{"formula": "amorphous Al2O3 with 7.2 OH/nm²", "case": "reaction O-H* + MoO2Cl2 → O-MoO2Cl* + HCl at a full inhibitor layer of butylphosphonic acid (bound by BuPO3H2 + OH* → PC4H10O3* + H2O; 5.4 per nm²), less one molecule per cell,, 1.11 nm² surface unit cell, gas-phase pressure of 10 Pa", "xc": "transition-state theory on ωB97M-V//r²SCAN+rVV10", "remark": "not checked against measurements; a higher saddle may lie on the way; one patch of a glass that a learned potential made; the reference layer relaxed to a lower form; the slab has a lower form; with estimated vibrations", "base-10 logarithm of the unimolecular rate constant from the adsorbed state in s⁻¹ at 400 °C": 6.4}
{"formula": "amorphous TiO2 with 4.1 OH per nm²", "case": "reaction Ru(tmm)(CO)3 → Ru(tmm)(CO)2* + CO (Ru(tmm)(CO)3 = tricarbonyl(trimethylenemethane)ruthenium) at a full inhibitor layer of acetic acid (bound by AcOH + OH* → C2H3O2* + H2O; 4.1 per nm²), less one molecule per cell,, 1.46 nm² cell, gas at 10 Pa", "xc": "transition-state theory on optB88-vdW//r²SCAN+rVV10", "remark": "not checked against measurements; from a constrained structure, not a true saddle; one patch of a glass that a learned potential made; with estimated vibrations", "base-10 logarithm of the unimolecular rate constant from the adsorbed state in s⁻¹ at 250 °C": -3.5}
{"formula": "bare Cu(111)", "case": "reaction HfCp(NMe2)3 → C11H22HfN3* + H* (by C-H scission; HfCp(NMe2)3 = (cyclopentadienyl)tris(dimethylamido)hafnium) at a full inhibitor layer of 1-octanethiol (bound by OctSH → C8H17S* + ½ H2; 6.1 per nm²), 1.48 nm² cell, gas at 10 Pa", "xc": "transition-state theory on optB88-vdW//r²SCAN+rVV10", "remark": "not checked against measurements; a structure isn't fully relaxed; a surface atom is drawn up, over an unknown barrier; from a constrained structure, not a true saddle; its electronic state is in doubt; with estimated vibrations", "base-10 logarithm of the unimolecular rate constant from the adsorbed state in s⁻¹ at 250 °C": -28.7}
{"formula": "amorphous HfO2 with 6.7 OH/nm²", "case": "reaction O-[C4H12NSi]* + HfCpCl3 → O-Hf(C5H5)Cl2* + [C4H12NSi]Cl (HfCpCl3 = trichloro(cyclopentadienyl)hafnium) at a full inhibitor layer of bis(dimethylamino)dimethylsilane (bound by SiMe2(NMe2)2 + H* → SiC4H12N* + C2H7N; 1.7 per nm²), less one molecule per cell,, 1.19 nm² surface unit cell, gas-phase pressure of 10 Pa", "xc": "transition-state theory on ωB97M-V//r²SCAN+rVV10", "remark": "not checked against measurements; one patch of a glass that a learned potential made; with estimated vibrations", "base-10 logarithm of the unimolecular rate constant from the adsorbed state in s⁻¹ at 250 °C": -11.0}
{"formula": "m-ZrO2(-111) hydroxylated with 4.5 bridging OH nm⁻²", "case": "reaction O-[C5H13O2Si]* + MoO2Cl2 → O-MoOCl2(O[C5H13O2Si])* at a full inhibitor layer of trimethoxy(propyl)silane (bound by Si(nPr)(OMe)3 + H* → SiC5H13O2* + CH4O; 2.3 per nm²), 1.33 nm² surface unit cell, gas-phase pressure of 10 Pa", "xc": "transition-state theory on ωB97M-V//r²SCAN+rVV10", "remark": "not checked against measurements; from a constrained structure, not a true saddle; the true top may be higher; with estimated vibrations", "base-10 logarithm of the unimolecular rate constant from the adsorbed state in s⁻¹ at 400 °C": 5.8}
{"formula": "NH2/NH-terminated amorphous Si3N4 (4.3 NH2/nm², 4.3 NH/nm²)", "case": "reaction N-H* + Ru(tmm)(CO)3 → N-Ru(CO)3(tmm·H)* (Ru(tmm)(CO)3 = tricarbonyl(trimethylenemethane)ruthenium) at a full inhibitor layer of trichloro(propyl)silane (bound by Si(nPr)Cl3 + H* → SiC3H7Cl2* + HCl; 2.6 per nm²), less one molecule per cell,, 1.16 nm² surface unit cell, gas-phase pressure of 10 Pa", "xc": "transition-state theory on rev-vdW-DF2//r²SCAN+rVV10", "remark": "not checked against measurements; from a constrained structure, not a true saddle; its edge-sharing tetrahedra may be unusually reactive; one patch of a glass that a learned potential made; the slab has a lower form; the true top may be higher; with estimated vibrations", "base-10 logarithm of the unimolecular rate constant from the adsorbed state in s⁻¹ at 250 °C": -2.8}
{"formula": "amorphous SiO2 with 4.1 OH per nm²", "case": "reaction Mo(CO)6 → Mo(CO)5* + CO at a full inhibitor layer of pivalic acid (bound by tBuCOOH + OH* → C5H9O2* + H2O; 2.8 per nm²), less one molecule per cell,, 1.45 nm² cell, gas at 10 Pa", "xc": "transition-state theory on HSE06-D3(BJ)//r²SCAN+rVV10", "remark": "not checked against measurements; one patch of a glass that a learned potential made; the slab has a lower form; with estimated vibrations", "base-10 logarithm of the unimolecular rate constant from the adsorbed state in s⁻¹ at 250 °C": -0.4}
{"formula": "bare (0001) face of ruthenium", "case": "reaction Ru(chd)(CO)3 → Ru(chd)(CO)2* + CO* (Ru(chd)(CO)3 = tricarbonyl(1,3-cyclohexadiene)ruthenium) at a full inhibitor layer of butanethiol (bound by BuSH → C4H9S* + ½ H2; 5.7 per nm²), less one molecule per cell,, 1.57 nm² surface unit cell, gas-phase pressure of 10 Pa", "xc": "transition-state theory on optB88-vdW//r²SCAN+rVV10", "remark": "not checked against measurements; from a constrained structure, not a true saddle; other bonds change too; the inhibitors move aside, over an unknown barrier; the top may be a constrained point on the way into the layer; with estimated vibrations", "base-10 logarithm of the unimolecular rate constant from the adsorbed state in s⁻¹ at 250 °C": -3.0}
{"formula": "bare (110) face of tungsten", "case": "reaction MoCl5 → MoCl4* + Cl* at a full inhibitor layer of bis(dimethylamino)dimethylsilane (bound by SiMe2(NMe2)2 → SiC4H12N* + C2H6N*; 1.3 per nm²), less one molecule per cell,, 1.48 nm² surface unit cell, gas-phase pressure of 10 Pa", "xc": "transition-state theory on optB88-vdW//r²SCAN+rVV10", "remark": "not checked against measurements; with estimated vibrations", "base-10 logarithm of the unimolecular rate constant from the adsorbed state in s⁻¹ at 400 °C": 9.8}
{"formula": "bare (110) face of molybdenum", "case": "reaction HfCl4 → HfCl3* + Cl* at a full inhibitor layer of butylphosphonic acid (bound by BuPO3H2 → PC4H10O3* + ½ H2; 5.9 per nm²), less one molecule per cell,, 1.54 nm² surface unit cell, gas-phase pressure of 10 Pa", "xc": "transition-state theory on rev-vdW-DF2//r²SCAN+rVV10", "remark": "not checked against measurements; a lower path may exist; an unconfirmed saddle; the reference layer relaxed to a lower form; the top may be a constrained point on the way into the layer; with estimated vibrations", "base-10 logarithm of the unimolecular rate constant from the adsorbed state in s⁻¹ at 250 °C": -6.7}
{"formula": "bare (0001) face of cobalt", "case": "reaction [C4H9S]* + Ru(EtCp)2 → EtCp* + [C4H9S]Ru(EtCp) (Ru(EtCp)2 = bis(ethylcyclopentadienyl)ruthenium) at a full inhibitor layer of butanethiol (bound by BuSH → C4H9S* + ½ H2; 6.1 per nm²), less one molecule per cell,, 1.47 nm² surface unit cell, gas-phase pressure of 10 Pa", "xc": "transition-state theory on optB88-vdW//r²SCAN+rVV10", "remark": "not checked against measurements; a structure isn't fully relaxed; an inhibitor lifts off the surface, over an unknown barrier; from a constrained structure, not a true saddle; with estimated vibrations", "base-10 logarithm of the unimolecular rate constant from the adsorbed state in s⁻¹ at 250 °C": -21.2}
{"formula": "H-terminated Si(100)-(2×1), one H per surface dimer atom", "case": "reaction Si-H* + Hf(NMe2)4 → Si-NMe2* + HfH(NMe2)3 (Hf(NMe2)4 = tetrakis(dimethylamido)hafnium) at a full inhibitor layer of butylphosphonic acid (bound by BuPO3H2 + H* → PC4H10O3* + H2; 5.1 per nm²), less one molecule per cell,, 1.18 nm² surface unit cell, gas-phase pressure of 10 Pa", "xc": "transition-state theory on HSE06-D3(BJ)//r²SCAN+rVV10", "remark": "not checked against measurements; a structure isn't fully relaxed; a surface atom is drawn up, over an unknown barrier; from a constrained structure, not a true saddle; other bonds change too; with estimated vibrations", "base-10 logarithm of the unimolecular rate constant from the adsorbed state in s⁻¹ at 250 °C": -37.2}